With r2SCAN, we obtain for InScCdO4(11-20) surface (R3m) (5.2 Å film) a surface formation energy of 1.22 J/m^2.